{"formula": "Na2SnAs2", "sg": "Ibam", "xc": "SCAN", "electron effective mass [m_e]": 0.53}
{"formula": "KLaRu2O6", "sg": "Amm2", "case": "+4.5% (001) biaxial strain", "xc": "DFT-PBEsol", "longest distance from O to its first shell of neighbours [Å]": 2.095, "strain normal to the (001) plane [%]": -4.367}
{"formula": "AlSc5GaN7", "sg": "Cm", "xc": "DFT-PBEsol", "electron effective mass [m_e]": 0.30}
{"formula": "Ni4Cu3In7", "sg": "P3m1", "case": "pressure: 5 GPa", "xc": "DFT-PBEsol", "remark": "doubtful", "volume [Å³/atom]": 16.8}
{"formula": "KScHf2O6", "sg": "Pmm2", "xc": "LAK", "volume [Å³/atom]": 14.2}
{"formula": "SnSi2", "sg": "I4/mmm", "case": "-2.25% biaxial strain in the (110) plane", "xc": "AM05", "density of states within about 0.2 eV of the Fermi level [states/eV per atom]": 0.452, "mean Fermi velocity [10⁵ m/s]": 12.99}
{"formula": "VIr2O6", "sg": "P42/mnm", "xc": "PBE+U", "volume [Å³/atom]": 10.8}
{"formula": "scandium tantalate (ScTaO4)", "sg": "Cmmm", "case": "-3% (100) biaxial strain", "xc": "DFT-PBEsol", "lattice constant a [Å]": 6.734, "lattice constant b [Å]": 6.646, "lattice constant c [Å]": 3.019, "density [g/cm³]": 7.126, "mean distance to the nearest neighbour [Å]": 1.980, "shortest distance from Ta to its first shell of neighbours [Å]": 1.959}